DFT results

Crystal & Case & Method & Restoring force on OSiF$_{3}$ at 11.96 fs [eV/Å] & Restoring force on OSiF$_{3}$ at 22.94 fs [eV/Å] & Restoring force on OSiF$_{3}$ at 37.41 fs [eV/Å] & Restoring force on OSiF$_{3}$ at 53.76 fs [eV/Å] & Restoring force on OSiF$_{3}$ at 80.18 fs [eV/Å] & Restoring force on OSiF$_{3}$ at 106.7 fs [eV/Å] \\
\hline
α-cristobalite SiO2(101) with 4.9 F per nm², then modified (O replaced by 2 F: 3.7 per nm²) & recoil ejection of OSiF3 from the surface, single 13.1 eV recoil event, entire OSiF$_{3}$ fragment knocked perpendicularly away from the surface, initially held by 1 O–Si bond with its O atom 2.54 Å lower than the highest atom, lateral cell area 1.63 nm², 0 K & r2SCAN molecular dynamics & 5.33 & 5.77 & 5.82 & 4.56 & 0.40 & 0.07 \\